Computed values

Task: estimate the PET-MAD-S 1.6 (machine-learned potential) result for triclinic Hf7TiRu2 (space group P1).
Answer: formation enthalpy -0.30 eV per atom